Computed values

Q: What does rev-vdW-DF2 give for In2Cu2O2SSe in P4mm (on the lattice of Cu2Bi2O2SSe)?
A: The D(E) averaged from about 0.2 eV below to about 0.2 eV above EF is 0.345 states/eV per atom.

Task: estimate the PBEsol result for Ir2VTiY in I-4m2.
Answer: ΔEf -0.66 eV/atom